Calculated properties

[HSE06 ΔSCF on r²SCAN+rVV10 geometries] silanol-terminated SiO2 (α-cristobalite, (101) face) with 4.9 single ≡Si–OH sites per nm², C atom (in C13H17Hf; bonded to H, 2 C and Hf; one of 8 alike) of the adsorbed product of the step O-H* + Hf(MeCp)2Me(OMe) → O-Hf(MeCp)2Me* + MeOH, at a coverage of 0.61/nm² (remark: not checked against measurements; the product may have lower forms): core-level C 1s binding-energy shift (relative to C bonded to H, 2 C and Hf in gaseous Hf(MeCp)2Me(OMe), 1.42, 1.42 and 2.50 Å from its heavy neighbours) = 0.27 eV
[PBEsol ΔSCF on r²SCAN+rVV10 geometries] hydroxylated (-111) face of monoclinic-phase HfO2 bearing 2.3 terminal and 2.3 bridging OH groups per square nanometer, C atom (bonded to 3 H and C; one of 3 alike) of intact adsorbed tBuCOOH, at a coverage of 0.76/nm² (remark: not checked against measurements; at best metastable, as a reacted form is lower): core-level C 1s binding-energy shift (relative to C bonded to 3 H and C in gaseous tBuCOOH) = -0.82 eV
[r²SCAN ΔSCF on r²SCAN+rVV10 geometries] am-Al2O3 with a surface OH concentration of 7.2 per nm², C atom (bonded to H and 2 C; one of 5 alike) of intact adsorbed aniline, at a coverage of 0.90/nm² (remark: not checked against measurements; one small patch, and a learned potential made the glass; the surface is metastable, as it has a lower form): core-level C 1s binding-energy shift (relative to C bonded to H and 2 C in gaseous aniline, 1.39 and 1.40 Å from its heavy neighbours) = 0.33 eV, initial-state part of the C 1s shift (relative to C bonded to H and 2 C in gaseous aniline, 1.39 and 1.40 Å from its heavy neighbours) = 1.14 eV, final-state (screening) part of the C 1s shift (relative to C bonded to H and 2 C in gaseous aniline, 1.39 and 1.40 Å from its heavy neighbours) = -0.81 eV
[RPBE ΔSCF on r²SCAN+rVV10 geometries] Ru(0001) with a quarter monolayer of atomic oxygen adsorbed at hcp hollows in a (2×2) arrangement, C atom (in C2H5Zn; bonded to 3 H and C) of the adsorbed product of the step ZnEt2 → ZnEt* + Et*, at a coverage of 0.99/nm² (remark: not checked against measurements; the product may have lower forms; the hole is probably overscreened in this small cell): C 1s core-level shift vs. C bonded to 3 H and C in gaseous DEZ (adsorbate-free surface work function added) = -0.94 eV
[HSE06 ΔSCF on r²SCAN+rVV10 geometries] clean Si(100)-p(2×2) surface with asymmetric dimers, C atom (in C2H5O; bonded to 2 H, O and C) of reacted Si(OEt)4 (split into C6H15O3Si (on Si) and C2H5O (on Si)), at a coverage of 0.85/nm² (remark: not checked against measurements; other products may be lower): core-level C 1s binding-energy shift (relative to C bonded to 2 H, O and C in gaseous Si(OEt)4) = -0.43 eV
[RPBE ΔSCF on r²SCAN+rVV10 geometries] Mo(110) (clean surface), C atom (bonded to H, C and S, and to Mo of the surface) of intact adsorbed thiophene, at a coverage of 0.89/nm² (remark: not checked against measurements; at best metastable, as a reacted form is lower): core-level C 1s binding-energy shift (relative to C bonded to H, C and S in gaseous thiophene, after adding the adsorbate-free surface's work function) = -2.02 eV
[r²SCAN ΔSCF on r²SCAN+rVV10 geometries] a-Si3N4 with 4.3 NH2 sites and 4.3 NH sites per nm² of surface, C atom (in C3H9Si; bonded to 3 H and Si; one of 3 alike) of reacted SiHMe3 (split into C3H9Si (on N) and H (on Si)), at a coverage of 0.86/nm² (remark: not checked against measurements; one small patch, and a learned potential made the glass; the surface is metastable, as it has a lower form; other products may be lower): core-level C 1s binding-energy shift (relative to C bonded to 3 H and Si in gaseous SiHMe3) = -1.31 eV, initial-state part of the C 1s shift (relative to C bonded to 3 H and Si in gaseous SiHMe3) = -0.40 eV, final-state (screening) part of the C 1s shift (relative to C bonded to 3 H and Si in gaseous SiHMe3) = -0.91 eV